DFT results

compound, symmetry, system, theory, computed energy gap [eV]
Co6 Fe5 Si1(001), Immm, 5.9 Å thick, HSE06, 0.00